DFT results

F⁻-mediated splitting of SiH3-GeH3 (SiGe model cluster) at its Si–Ge bond under aqueous conditions, plus 3 explicit H2O, etchant conc. 1 M, proceeding associatively / r2SCAN-D4/SMD//B3LYP-D4 (remark: this method missed its lab check) / Gibbs energy of the reactant complex relative to the separated reactants (25 °C) 35.0 kJ/mol / Gibbs energy of the first transition state relative to the separated reactants (Si-F forms, 25 °C) 52.2 kJ/mol / Gibbs energy of the first intermediate relative to the separated reactants (adduct, 25 °C) 43.2 kJ/mol / Gibbs energy of the second intermediate relative to the separated reactants (with the bond broken and a new group on the center, 25 °C) 64.5 kJ/mol / Gibbs energy of the third intermediate relative to the separated reactants (with the bond broken and a new group on the center, 25 °C) 60.4 kJ/mol / Gibbs energy of the fourth transition state relative to the separated reactants (H transfer, 25 °C) 65.0 kJ/mol
Si-N cleavage reaction in silicon nitride wet etching by aqueous NH2O⁻ (model cluster Si(NH2)2F-NHSiH3), plus 3 explicit H2O, etchant conc. 1 M, proceeding associatively / ωB97M-V/SMD//B3LYP-D4 (remark: this method missed its lab check) / Gibbs energy of the reactant complex relative to the separated reactants (25 °C) 18.5 kJ/mol / Gibbs energy of the first transition state relative to the separated reactants (Si-O forms, 25 °C) 45.1 kJ/mol / Gibbs energy of the first intermediate relative to the separated reactants (adduct, 25 °C) -17.4 kJ/mol / Gibbs energy of the second transition state relative to the separated reactants (H transfer, 25 °C) 0.0 kJ/mol / Gibbs energy of the second intermediate relative to the separated reactants (adduct, 25 °C) -12.5 kJ/mol / Gibbs energy of the third transition state relative to the separated reactants (Si-O forms, 25 °C) 36.7 kJ/mol